DFT results

Compound, Space group, Method, Result
MgTiCo2, No. 123, DFT-r2SCAN, avg. Bader charge (Mg) 1.55 e; avg. Bader charge (Ti) 1.30 e; avg. Bader charge (Co) -1.43 e
Sc6RuGa2, No. 189, DFT-r2SCAN, avg. Bader charge (Sc) 1.35 e; avg. Bader charge (Ru) -3.48 e; avg. Bader charge (Ga) -2.30 e
CsKRe2O8, No. 166, DFT-r2SCAN, avg. Bader charge (Cs) 0.94 e; avg. Bader charge (K) 0.90 e; avg. Bader charge (Re) 2.90 e; avg. Bader charge (O) -0.95 e
RbTl2InCl6, No. 148, r2SCAN+rVV10, avg. Bader charge (Rb) 0.87 e; avg. Bader charge (Tl) 0.76 e; avg. Bader charge (In) 1.76 e; avg. Bader charge (Cl) -0.69 e